Calculated properties

Calculations on interstitial hydrogen adjacent to vanadium on the silicon site in 4H-SiC (P6_3mc) (4H polytype, charge -1, spin 1/2, on the hexagonal site of Si, about Cs symmetry, nucleus: Si with 4 C at 1.87 to 1.92 Å and 1 H at 1.92 Å, 2.98 Å from the atom with the most spin, mean of 2 alike) with PBEsol on HSE06 geometries (remark: a mean over unlike nuclei or directions; the isotropic part lacks core polarization) yield a ²⁹Si isotropic hyperfine coupling constant of -30.4 MHz and a ²⁹Si anisotropic hyperfine parameter b (with A∥ = a + 2b) of -1.40 MHz. With HSE06, we obtain for the Cr_{i}–Ga_{Si} complex in diamond cubic Si (Fd-3m) (charge 0, spin 5/2, about C3v symmetry, nucleus: Si with 4 Si at 2.32 to 2.35 Å, 4.82 Å from the atom with the most spin, mean of 3 alike) (remark: the isotropic part lacks core polarization) a ²⁹Si isotropic hyperfine coupling constant of -5.32 MHz and a ²⁹Si anisotropic hyperfine parameter b (with A∥ = a + 2b) of -0.32 MHz.